We ran one-shot HSE06 on r²SCAN+rVV10 orbitals and geometries on a freestanding HfO₂ membrane with (001) faces and 8 cation layers, derived from the monoclinic P21/c polymorph (unpassivated) (remark: not checked against measurements) and found that its surface formation energy (mean of both faces) is 1.62 J m⁻² and its E_rel (reference: bulk monoclinic P21/c) is 333.4 meV per cation. We ran PBEsol on r²SCAN+rVV10 geometries on a freestanding Hf₀.₅Zr₀.₅O₂ membrane with (110) faces and 8 cation layers, derived from the monoclinic P21/c polymorph (Hf/Zr alternating plane by plane, after adsorption of 1 H₂O per side per 38 Å² cell) (remark: the same calculation in r2SCAN+rVV10 missed its lab check) and found that its surface formation energy (mean of both faces, relative to the crystal and free H2O at 0 K) is 0.69 J m⁻² and its [E(slab + n H₂O) − E(bare slab) − n E(H₂O)]/n is -1.815 eV. When a freestanding ZrO₂ membrane with (-101) faces and 8 cation layers, derived from the monoclinic P21/c polymorph (1 H₂O(ads) per side per cell, cell area 35 Å²) is calculated with r²SCAN+rVV10 (remark: this method missed its lab check), the surface formation energy (mean of both faces, relative to the crystal and free H2O at 0 K) is 0.87 J m⁻² and the [E(slab + n H₂O) − E(bare slab) − n E(H₂O)]/n is -1.734 eV.